DFT results

LDA run on VPt5 (Cmmm, orthorhombic) finished: calculated band gap = 0.00 eV
N12 run on CsRbLu2O4 (P-6m2, hexagonal) finished: electron effective mass = 0.51 electron masses
SevenNet-0 (machine-learned potential) run on MoCu3 (Pmmn, orthorhombic) finished: formation energy = 0.20 eV per atom
HLE16 run on RbBeAs (P-6m2, hexagonal) finished: mean electronic relative permittivity = 5.544, long-wavelength refractive index (mean over directions) = 2.354
PBEsol run on B20 ruthenium monosilicide, under biaxial strain of -2% in the (111) plane (remark: without LO-TO splitting) finished: highest zone-center phonon = 468 cm⁻¹
PBE0 run on LiFeF4 (Cmmm) finished: calculated band gap = 5.38 eV
PET-MAD-S 1.6 (machine-learned potential) run on Zr2TaC3 (Immm, orthorhombic) finished: formation energy = -0.97 eV per atom
HSE06 run on InCu3S2 (C2/m) finished: calculated band gap = 1.08 eV